Within r2SCAN+rVV10, the band of the O-H stretch of OH bonded to Si (the higher in wavenumber of 2 such; one mode per cell) at the reacting site after the step O-SiMe3* + Al2Me6 → O-Al2Me5* + SiMe4 (earlier: SiMe3(NMe2) binds at O-H and loses NMe2 as HNMe2) on (101)-oriented alpha-cristobalite SiO2 with 4.9 Q3 Si-OH surface sites per nm² (cell covering 1.6 square nanometres) (remark: the product may have lower forms) is found to have a mean length of the stretching bonds of 0.960 Å and a Cartesian force constant between the bond's two atoms (along the bond) of 50.6 eV/Å².